Relaxed structures from a DFT study of these cases:
- B on Si's site with added H near the interface of Si3N4 on Si(001)
- B on Si's site near the interface of Si3N4 on Si(001)

They can include metastable forms and reference structures, such as a clean host or a free molecule. Learned potentials proposed many of the starting structures, and made any amorphous part.

A periodic cell (BH19N72Si162, charge +1, net moment 1 μB), relaxed in r2SCAN:
254
Lattice="11.5491 0 0 0 11.5491 0 0.5542 0.4135 28.1478" pbc="T T T"
N 6.859 3.533 0.032
Si 6.585 8.952 0.045
N 11.405 5.041 0.088
N 6.575 10.64 0.131
H 0.088 6.011 0.266
N 4.038 3.963 0.458
N 4.164 0.225 0.564
Si 9.727 0.456 0.81
Si 9.932 4.546 0.98
Si 9.749 8.464 0.954
Si 2.479 3.483 1.142
Si 5.637 3.805 1.217
Si 2.553 11.53 1.232
Si 2.809 7.724 1.331
Si 5.647 11.413 1.413
Si 5.214 7.831 1.542
Si 9.965 2.36 2.234
Si 2.11 5.666 2.354
Si 9.765 6.377 2.38
Si 5.876 5.804 2.521
Si 9.634 10.189 2.484
Si 5.98 1.916 2.582
Si 2.153 9.64 2.572
Si 2.256 1.813 2.697
Si 5.706 9.672 2.932
Si 8.023 2.146 3.737
Si 0.164 6.031 3.724
Si 0.191 2.129 3.808
Si 7.865 6.032 3.784
Si 0.089 9.864 3.783
Si 3.948 5.758 3.894
Si 7.817 9.827 3.954
Si 4.126 1.913 4.056
Si 3.825 9.718 4.221
Si 0.148 4.08 5.145
Si 7.904 4.056 5.138
Si 0.141 0.201 5.217
Si 7.871 0.246 5.237
Si 0.139 7.904 5.164
Si 4.008 3.906 5.302
Si 3.92 7.682 5.325
Si 7.828 7.866 5.255
Si 3.976 0.103 5.498
Si 9.778 0.148 6.627
Si 2.034 3.998 6.588
Si 5.973 3.999 6.561
Si 9.787 4.017 6.565
Si 1.994 7.816 6.631
Si 5.897 7.807 6.61
Si 9.775 7.829 6.581
Si 1.989 0.171 6.709
Si 5.98 0.155 6.693
Si 2.004 2.116 8.014
Si 5.918 2.119 7.986
Si 9.757 2.097 7.978
Si 2.016 5.9 7.981
Si 5.909 5.888 7.961
Si 9.76 5.919 7.975
Si 2.035 9.733 7.997
Si 5.924 9.722 7.986
Si 9.76 9.736 7.985
Si 3.968 2.106 9.333
Si 3.965 5.918 9.315
Si 7.806 5.888 9.329
Si 3.98 9.729 9.336
Si 7.814 2.097 9.357
Si 11.659 2.099 9.39
Si 11.673 5.892 9.363
Si 7.82 9.694 9.367
Si 11.681 9.702 9.374
Si 3.967 11.678 10.641
Si 3.965 4.029 10.71
Si 3.961 7.803 10.737
Si 7.748 7.758 10.747
Si 7.742 11.674 10.652
Si 11.684 11.663 10.67
Si 7.826 4.015 10.755
Si 11.686 4.02 10.772
Si 11.681 7.778 10.773
Si 9.699 11.67 11.912
Si 9.692 7.694 12.048
Si 2.08 11.673 12.028
Si 2.084 4.036 12.131
Si 5.866 4.025 12.095
Si 9.767 4.022 12.117
Si 5.819 11.633 12.075
Si 2.074 7.778 12.171
Si 5.821 7.794 12.194
Si 9.484 9.711 13.155
Si 9.79 2.002 13.293
Si 2.144 2.049 13.374
Si 5.846 2.054 13.359
Si 1.947 9.773 13.43
Si 5.677 9.746 13.54
Si 2.142 5.882 13.649
Si 5.845 5.86 13.613
Si 9.767 5.889 13.6
Si 11.357 9.75 14.431
Si 7.837 1.986 14.548
Si 11.741 1.964 14.612
Si 7.725 9.704 14.689
Si 4.004 2.129 14.834
Si 7.799 5.811 14.947
Si 11.746 5.908 14.986
Si 4.023 5.845 15.201
Si 3.539 9.818 15.244
Si 11.449 11.573 15.9
Si 7.799 11.686 15.935
Si 7.898 3.712 16.089
Si 11.742 3.757 16.098
Si 7.811 7.846 16.146
Si 11.642 8.094 16.06
Si 3.893 0.39 16.369
Si 4.046 3.761 16.584
Si 4.049 7.855 16.594
Si 1.494 10.04 16.633
H 9.558 9.798 17.245
Si 9.637 0.65 17.299
Si 9.835 3.138 17.294
Si 9.725 8.305 17.347
Si 6.021 11.707 17.441
Si 6.079 8.491 17.563
Si 6.231 3.204 17.669
Si 1.882 3.354 17.696
B 2.405 0.618 17.838
N 3.365 7.507 18.217
N 6.089 10.135 18.23
H 0.626 7.55 18.308
N 2.14 10.735 18.301
H 3.051 10.28 18.428
N 6.347 1.546 18.49
N 1.72 1.69 18.487
N 9.876 4.021 18.864
N 6.732 4.324 18.948
N 1.413 4.565 18.887
N 6.025 7.416 18.931
H 6.764 10.142 19.004
Si 1.869 7.593 19.073
H 6.873 6.982 19.27
N 4.159 5.135 19.408
Si 4.503 6.841 19.422
Si 9.973 11.166 19.409
N 11.218 9.903 19.489
Si 8.304 4.08 19.669
Si 11.413 4.323 19.73
Si 9.882 8.721 19.651
Si 1.28 10.288 19.857
Si 0.805 1.432 20.072
N 8.822 10.091 20.143
N 10.704 0.918 20.186
Si 6.489 1.71 20.241
Si 5.465 4.316 20.197
Si 2.56 5.033 20.151
N 2.163 8.944 20.177
H 10.07 1.698 20.336
N 1.884 6.573 20.439
N 7.904 2.635 20.619
N 0.546 2.989 20.626
N 5.175 2.735 20.712
H 4.016 10.261 20.927
N 1.594 11.628 20.893
N 9.312 7.775 20.991
H 6.167 8.719 21.029
N 8.466 5.07 21.081
N 11.053 5.148 21.248
N 4.274 7.22 21.173
Si 2.69 7.84 21.361
N 6.064 0.6 21.526
Si 8.385 9.241 21.618
N 5.829 5.12 21.686
H 6.588 5.79 21.677
Si 9.66 6.18 21.688
N 6.661 9.267 21.732
N 3.059 4.525 21.754
N 4.039 10.486 21.921
Si 11.303 3.548 22.023
Si 8.36 3.616 21.995
Si 4.956 1.838 22.172
Si 4.33 5.764 22.202
N 3.234 1.67 22.338
Si 5.755 10.619 22.311
Si 2.715 11.574 22.271
N 9.85 2.825 22.377
H 11.558 8.89 22.556
Si 2.549 3.205 22.783
H 11.055 11.614 22.802
N 2.382 8.194 22.941
N 11.304 8.006 22.984
N 0.875 3.091 23.186
N 8.995 9.558 23.24
N 9.341 6.422 23.425
N 8.034 3.823 23.699
N 5.487 2.06 23.829
Si 1.138 7.484 23.826
Si 9.842 8.095 23.836
N 2.147 10.916 23.808
N 10.928 11.537 23.81
N 8.27 0.972 23.862
Si 9.16 2.438 23.897
N 4.249 6.015 23.904
N 1.405 5.848 24.031
N 6.105 10.852 24.014
H 4.46 7.941 24.198
Si 2.702 9.3 24.224
Si 9.264 11.103 24.19
N 3.138 3.596 24.325
Si 6.636 0.91 24.462
Si 8.425 5.334 24.485
H 0.635 5.357 24.483
N 4.325 8.859 24.616
Si 2.856 5.262 24.729
Si 12.036 2.797 24.813
Si 0.834 11.585 24.777
N 7.079 6.318 24.881
Si 5.521 5.678 25.012
N 10.335 2.541 25.056
Si 4.492 2.833 25.06
N 1.437 8.485 25.22
Si 5.576 9.784 25.272
N 1.327 1.534 25.519
N 10.138 8.418 25.544
N 5.258 4.178 25.783
N 11.984 4.149 25.861
N 8.842 10.854 25.862
N 9.133 4.881 26.019
N 11.933 10.737 26.137
N 6.605 1.026 26.201
Si 10.355 3.746 26.243
Si 11.715 9.056 26.225
N 3.949 1.765 26.304
N 7.011 8.854 26.275
Si 6.802 7.093 26.444
Si 8.853 9.239 26.353
N 2.832 5.38 26.469
N 4.76 10.596 26.499
N 5.217 6.555 26.559
Si 2.329 1.748 26.936
Si 8.025 0.399 27.046
Si 5.051 0.651 26.991
H 4.042 10.06 26.97
Si 1.435 4.614 27.144
Si 4.459 5.099 27.065
H 10.354 3.258 27.62
Si 8.592 5.076 27.687
N 7.814 6.585 27.691
Si 12.022 11.086 27.82
N 9.059 1.343 27.906
N 2.069 3.215 27.92
H 2.984 8.312 28.046
N 11.636 9.248 28.001
N 2.054 11.91 27.982
H 7.754 2.979 28.13
H 8.411 7.308 28.082
N 8.869 9.004 28.058

A periodic cell (BH19N72Si162, charge +1, net moment 1 μB), relaxed in r2SCAN:
254
Lattice="11.5491 0 0 0 11.5491 0 0.5542 0.4135 28.1478" pbc="T T T"
N 6.851 3.533 0.033
Si 6.581 8.953 0.048
N 11.398 5.043 0.091
N 6.569 10.641 0.13
H 0.081 6.012 0.274
N 4.032 3.963 0.459
N 4.159 0.227 0.563
Si 9.722 0.453 0.813
Si 9.927 4.545 0.984
Si 9.745 8.46 0.956
Si 2.473 3.485 1.145
Si 5.631 3.804 1.219
Si 2.55 11.53 1.234
Si 2.807 7.723 1.33
Si 5.643 11.413 1.413
Si 5.21 7.83 1.543
Si 9.962 2.357 2.236
Si 2.106 5.665 2.355
Si 9.76 6.375 2.383
Si 5.873 5.803 2.523
Si 9.63 10.185 2.486
Si 5.977 1.914 2.583
Si 2.15 9.639 2.572
Si 2.252 1.812 2.698
Si 5.703 9.671 2.932
Si 8.02 2.142 3.738
Si 0.161 6.028 3.726
Si 0.188 2.125 3.809
Si 7.862 6.028 3.787
Si 0.087 9.861 3.783
Si 3.945 5.755 3.894
Si 7.815 9.822 3.955
Si 4.123 1.908 4.056
Si 3.822 9.714 4.221
Si 0.147 4.075 5.146
Si 7.903 4.05 5.139
Si 0.141 0.196 5.217
Si 7.87 0.241 5.238
Si 0.137 7.9 5.165
Si 4.005 3.9 5.299
Si 3.918 7.679 5.324
Si 7.826 7.862 5.257
Si 3.975 0.098 5.498
Si 9.778 0.143 6.627
Si 2.034 3.991 6.587
Si 5.969 3.99 6.557
Si 9.787 4.01 6.564
Si 1.994 7.811 6.631
Si 5.895 7.803 6.609
Si 9.774 7.823 6.583
Si 5.978 0.148 6.693
Si 1.988 0.165 6.709
Si 2.005 2.11 8.015
Si 5.917 2.112 7.985
Si 9.757 2.091 7.979
Si 2.017 5.893 7.979
Si 5.905 5.88 7.955
Si 9.761 5.91 7.975
Si 2.035 9.727 7.997
Si 5.924 9.716 7.987
Si 9.76 9.731 7.986
Si 3.968 2.097 9.336
Si 3.965 5.91 9.313
Si 7.8 5.875 9.319
Si 3.98 9.723 9.338
Si 7.813 2.088 9.355
Si 11.66 2.093 9.39
Si 11.677 5.885 9.361
Si 7.822 9.688 9.367
Si 11.682 9.696 9.374
Si 3.969 11.669 10.646
Si 3.968 4.022 10.71
Si 7.747 7.742 10.733
Si 3.964 7.794 10.736
Si 7.739 11.668 10.653
Si 11.686 11.657 10.671
Si 7.823 4.006 10.751
Si 11.693 4.013 10.772
Si 11.684 7.769 10.771
Si 9.698 11.66 11.907
Si 9.688 7.672 12.033
Si 2.08 11.662 12.031
Si 2.092 4.03 12.135
Si 5.867 4.01 12.098
Si 9.767 4.021 12.106
Si 5.819 11.618 12.084
Si 2.077 7.772 12.17
Si 5.829 7.79 12.185
Si 9.465 9.689 13.129
Si 9.787 2.003 13.276
Si 2.154 2.041 13.377
Si 5.839 2.04 13.371
Si 1.943 9.763 13.435
Si 5.866 5.856 13.599
Si 9.781 5.878 13.601
Si 5.664 9.729 13.55
Si 2.151 5.879 13.652
Si 11.335 9.705 14.394
Si 7.843 1.978 14.542
Si 11.738 1.956 14.591
Si 7.725 9.687 14.682
Si 3.999 2.099 14.863
Si 7.813 5.806 14.944
Si 11.759 5.917 15.002
Si 4.051 5.876 15.181
Si 3.535 9.806 15.245
Si 11.409 11.54 15.807
Si 7.808 11.675 15.919
Si 7.911 3.703 16.084
Si 11.732 3.733 16.098
Si 7.827 7.835 16.149
Si 11.67 8.115 16.073
Si 3.91 0.332 16.395
Si 4.087 3.799 16.546
Si 4.071 7.874 16.598
Si 1.479 10.104 16.679
Si 9.653 0.612 17.278
Si 9.834 3.108 17.306
H 9.555 9.775 17.263
Si 9.741 8.283 17.356
Si 6.048 11.692 17.439
Si 6.107 8.493 17.569
Si 6.243 3.204 17.664
Si 1.935 3.491 17.657
B 2.487 0.54 17.903
N 3.387 7.483 18.2
N 6.173 10.132 18.229
H 0.665 7.609 18.287
N 1.862 10.881 18.259
N 6.346 1.546 18.484
N 2.054 1.79 18.698
N 9.867 4 18.877
N 6.721 4.323 18.95
N 1.4 4.599 18.9
N 6.039 7.41 18.933
H 6.894 10.145 18.963
Si 1.906 7.651 19.052
H 2.891 2.056 19.249
H 6.887 7.013 19.314
N 4.143 5.142 19.416
Si 4.514 6.847 19.417
Si 9.992 11.124 19.393
N 11.21 9.852 19.57
Si 8.29 4.079 19.677
Si 11.4 4.328 19.736
Si 9.874 8.7 19.669
Si 1.292 10.314 19.804
N 10.731 0.93 20.098
N 2.232 9.002 20.134
N 8.807 10.089 20.139
Si 0.814 1.424 20.178
Si 6.474 1.706 20.234
H 10.1 1.726 20.151
Si 5.448 4.313 20.193
Si 2.544 5.09 20.166
N 1.877 6.633 20.43
N 7.879 2.637 20.628
N 0.544 3.002 20.644
N 5.134 2.723 20.683
H 4.001 10.296 20.925
N 1.578 11.613 20.94
N 9.278 7.768 21.004
H 6.162 8.751 21.009
N 8.454 5.066 21.089
N 11.04 5.157 21.25
N 4.277 7.226 21.171
Si 2.707 7.894 21.343
N 6.051 0.608 21.527
Si 8.372 9.245 21.619
N 5.809 5.102 21.69
H 6.584 5.754 21.688
Si 9.642 6.182 21.697
N 6.65 9.274 21.735
N 3.034 4.548 21.757
N 4.033 10.496 21.926
Si 8.348 3.611 22.002
Si 11.287 3.564 22.037
Si 4.942 1.841 22.17
Si 4.321 5.777 22.203
N 3.215 1.682 22.331
Si 5.748 10.625 22.314
Si 2.711 11.572 22.298
N 9.841 2.822 22.376
H 11.538 8.876 22.519
Si 2.536 3.221 22.786
H 11.063 11.576 22.809
N 2.373 8.22 22.928
N 11.292 8.003 22.974
N 0.863 3.101 23.192
N 8.988 9.559 23.241
N 9.334 6.42 23.434
N 8.027 3.821 23.705
N 5.475 2.062 23.825
Si 1.134 7.494 23.809
Si 9.836 8.096 23.836
N 2.153 10.926 23.833
N 10.925 11.534 23.816
N 8.264 0.973 23.863
Si 9.155 2.438 23.901
N 4.242 6.024 23.906
N 1.401 5.859 24.029
N 6.099 10.855 24.016
H 4.456 7.944 24.197
Si 2.698 9.304 24.232
Si 9.257 11.102 24.192
N 3.131 3.605 24.324
Si 6.629 0.913 24.462
Si 8.417 5.333 24.493
H 0.629 5.374 24.485
N 4.32 8.86 24.619
Si 2.849 5.272 24.731
Si 12.029 2.803 24.819
Si 0.828 11.588 24.789
N 7.072 6.318 24.884
Si 5.513 5.683 25.015
N 10.329 2.543 25.06
Si 4.483 2.837 25.06
N 1.429 8.487 25.213
Si 5.572 9.786 25.275
N 1.319 1.539 25.526
N 10.133 8.42 25.543
N 5.249 4.181 25.782
N 11.976 4.157 25.863
N 8.835 10.855 25.862
N 9.125 4.88 26.025
N 11.926 10.737 26.145
N 6.599 1.031 26.201
Si 10.349 3.748 26.248
Si 11.71 9.055 26.226
N 3.941 1.768 26.303
N 7.006 8.854 26.276
Si 6.796 7.094 26.448
Si 8.848 9.24 26.354
N 2.825 5.385 26.472
N 4.754 10.6 26.499
N 5.21 6.558 26.562
Si 2.322 1.751 26.941
Si 8.019 0.401 27.046
Si 5.045 0.655 26.991
H 4.041 10.062 26.975
Si 1.428 4.618 27.148
Si 4.452 5.101 27.068
H 10.353 3.257 27.624
Si 8.585 5.077 27.692
N 7.808 6.586 27.693
Si 12.018 11.083 27.828
N 9.056 1.342 27.906
N 2.063 3.218 27.922
H 2.983 8.31 28.044
N 11.633 9.243 28.003
N 2.049 11.911 27.984
H 7.746 2.979 28.13
H 8.406 7.309 28.083
N 8.865 9.004 28.058

A periodic cell (BH19N72Si162, charge +1, net moment 1 μB), relaxed in r2SCAN:
254
Lattice="11.5491 0 0 0 11.5491 0 0.5542 0.4135 28.1478" pbc="T T T"
N 6.848 3.529 0.032
N 11.393 5.038 0.083
Si 6.582 8.948 0.06
N 6.57 10.636 0.138
H 0.082 6.004 0.274
N 4.029 3.964 0.461
N 4.157 0.222 0.566
Si 9.722 0.449 0.823
Si 9.926 4.538 0.984
Si 9.745 8.453 0.964
Si 2.47 3.485 1.146
Si 5.629 3.803 1.221
Si 2.546 11.529 1.236
Si 2.803 7.725 1.331
Si 5.64 11.411 1.42
Si 5.206 7.827 1.549
Si 9.961 2.356 2.24
Si 2.103 5.667 2.356
Si 9.758 6.369 2.383
Si 5.871 5.801 2.525
Si 9.628 10.182 2.489
Si 5.974 1.914 2.585
Si 2.147 9.639 2.574
Si 2.248 1.812 2.698
Si 5.699 9.67 2.937
Si 8.017 2.144 3.74
Si 0.159 6.03 3.728
Si 0.187 2.128 3.813
Si 7.86 6.029 3.788
Si 0.085 9.864 3.787
Si 3.941 5.757 3.895
Si 7.811 9.825 3.958
Si 4.119 1.912 4.057
Si 3.817 9.717 4.224
Si 0.145 4.079 5.148
Si 7.9 4.053 5.14
Si 0.138 0.2 5.221
Si 7.867 0.245 5.239
Si 0.135 7.902 5.167
Si 4.001 3.904 5.301
Si 3.914 7.682 5.326
Si 7.823 7.865 5.258
Si 3.97 0.103 5.499
Si 9.774 0.148 6.629
Si 2.031 3.998 6.591
Si 5.966 3.997 6.557
Si 9.783 4.016 6.565
Si 1.991 7.816 6.634
Si 5.891 7.808 6.609
Si 9.771 7.829 6.582
Si 1.986 0.171 6.713
Si 5.974 0.155 6.693
Si 2.003 2.116 8.018
Si 5.913 2.119 7.984
Si 9.754 2.097 7.978
Si 2.015 5.9 7.984
Si 5.901 5.887 7.954
Si 9.757 5.917 7.973
Si 2.033 9.733 8
Si 5.92 9.723 7.985
Si 9.756 9.736 7.986
Si 3.967 2.105 9.338
Si 3.966 5.919 9.317
Si 7.797 5.886 9.317
Si 3.979 9.731 9.339
Si 7.809 2.097 9.353
Si 11.655 2.101 9.39
Si 11.671 5.893 9.361
Si 7.816 9.696 9.365
Si 11.677 9.704 9.374
Si 3.967 11.678 10.647
Si 7.736 11.678 10.648
Si 3.969 4.03 10.713
Si 7.821 4.018 10.746
Si 3.963 7.805 10.739
Si 7.738 7.752 10.732
Si 11.681 11.665 10.669
Si 11.688 4.022 10.771
Si 11.676 7.777 10.77
Si 9.693 11.674 11.906
Si 9.678 7.687 12.03
Si 2.075 11.675 12.028
Si 2.088 4.04 12.131
Si 5.871 4.02 12.099
Si 9.76 4.032 12.104
Si 5.821 11.628 12.082
Si 2.072 7.781 12.164
Si 5.827 7.799 12.194
Si 9.458 9.703 13.127
Si 9.786 2.016 13.276
Si 5.85 2.049 13.368
Si 2.15 2.054 13.373
Si 1.941 9.773 13.426
Si 2.147 5.89 13.646
Si 5.857 5.862 13.609
Si 9.77 5.894 13.592
Si 5.673 9.744 13.556
Si 11.329 9.734 14.389
Si 7.848 1.981 14.554
Si 11.733 1.988 14.589
Si 7.733 9.71 14.698
Si 4.006 2.112 14.843
Si 7.81 5.814 14.948
Si 11.746 5.933 14.979
Si 4.038 5.862 15.191
Si 3.551 9.818 15.224
Si 11.425 11.567 15.806
Si 11.669 8.126 16.05
Si 7.82 11.69 15.958
Si 7.907 3.709 16.09
Si 11.745 3.779 16.085
Si 7.829 7.848 16.154
Si 3.876 0.365 16.379
Si 4.055 3.775 16.561
Si 4.072 7.872 16.588
Si 1.504 10.092 16.622
Si 9.688 0.643 17.312
Si 9.849 3.142 17.294
Si 9.751 8.299 17.349
H 9.573 9.795 17.285
Si 6.016 11.702 17.439
Si 6.101 8.499 17.57
Si 6.229 3.206 17.663
Si 1.897 3.4 17.675
B 2.34 0.597 17.806
N 3.399 7.472 18.2
N 6.146 10.139 18.232
N 1.92 10.813 18.196
H 0.679 7.62 18.281
N 6.334 1.548 18.491
N 1.739 1.751 18.466
N 9.871 4.042 18.861
N 1.408 4.597 18.883
N 6.046 7.42 18.943
N 6.727 4.321 18.954
Si 1.92 7.614 19.047
H 6.875 10.157 18.955
H 6.895 6.99 19.281
N 4.16 5.135 19.421
Si 4.524 6.839 19.418
Si 10.014 11.136 19.439
N 11.231 9.845 19.586
Si 8.302 4.079 19.666
Si 11.404 4.358 19.718
Si 9.882 8.694 19.667
Si 1.32 10.246 19.683
Si 0.79 1.494 19.972
Si 2.554 5.057 20.145
N 2.246 8.976 20.147
N 8.827 10.085 20.149
Si 6.487 1.708 20.232
Si 5.464 4.313 20.2
H 2.702 0.351 20.252
N 10.78 0.833 20.299
N 1.877 6.602 20.429
H 10.149 1.581 20.588
N 7.901 2.629 20.617
N 0.519 3.007 20.602
N 5.168 2.73 20.718
N 1.815 11.69 20.733
N 9.289 7.764 21.006
H 6.188 8.775 20.976
H 3.96 10.15 21.017
N 8.461 5.062 21.086
N 4.274 7.218 21.177
N 11.046 5.159 21.254
Si 2.694 7.853 21.348
N 6.072 0.606 21.538
Si 8.386 9.236 21.622
N 5.823 5.109 21.697
H 6.584 5.776 21.691
Si 9.645 6.176 21.699
N 6.663 9.27 21.731
N 3.044 4.532 21.752
Si 8.356 3.607 21.991
Si 11.295 3.555 22.013
N 4.057 10.489 21.974
Si 4.983 1.851 22.187
Si 4.326 5.766 22.202
Si 5.781 10.625 22.321
N 3.251 1.67 22.368
N 9.85 2.808 22.366
Si 2.782 11.576 22.396
H 11.534 8.87 22.523
Si 2.548 3.219 22.787
H 11.027 11.633 22.812
N 2.369 8.209 22.93
N 11.289 8 22.982
N 0.873 3.081 23.17
N 8.985 9.551 23.25
N 9.334 6.415 23.436
N 8.039 3.815 23.696
N 5.494 2.064 23.845
Si 1.128 7.484 23.813
Si 9.832 8.088 23.843
N 2.125 10.912 23.838
N 10.915 11.53 23.82
N 8.268 0.969 23.869
Si 9.161 2.433 23.894
N 4.242 6.018 23.906
N 1.401 5.851 24.026
N 6.111 10.851 24.027
H 4.464 7.946 24.188
Si 2.696 9.279 24.241
Si 9.25 11.093 24.2
N 3.131 3.599 24.33
Si 6.638 0.911 24.479
Si 8.419 5.325 24.492
H 0.631 5.364 24.485
N 4.321 8.855 24.626
Si 2.851 5.269 24.733
Si 0.489 2.803 24.805
Si 0.803 11.591 24.803
N 7.073 6.309 24.887
N 10.339 2.542 25.048
Si 5.513 5.681 25.017
Si 4.487 2.836 25.07
N 1.425 8.478 25.218
Si 5.577 9.779 25.283
N 1.319 1.535 25.521
N 10.132 8.413 25.55
N 5.248 4.181 25.789
N 11.983 4.153 25.852
N 8.832 10.847 25.869
N 9.127 4.868 26.023
N 6.602 1.027 26.214
Si 10.356 3.741 26.242
Si 11.705 9.047 26.235
N 11.916 10.73 26.152
N 3.941 1.76 26.304
N 7.005 8.848 26.278
Si 8.844 9.232 26.361
N 2.824 5.387 26.472
Si 6.798 7.088 26.45
N 4.751 10.597 26.499
N 5.21 6.558 26.563
Si 2.322 1.747 26.942
Si 5.045 0.65 26.997
H 4.053 10.053 26.99
Si 1.429 4.614 27.144
Si 4.45 5.104 27.072
Si 8.021 11.944 27.058
H 10.368 3.246 27.617
Si 8.586 5.066 27.691
N 7.813 6.578 27.692
Si 12.016 11.077 27.837
N 9.062 1.337 27.908
N 2.063 3.215 27.918
H 2.983 8.313 28.045
N 11.633 9.236 28.009
N 2.047 11.906 27.983
H 7.741 2.974 28.132
H 8.405 7.3 28.091
N 8.864 8.998 28.064
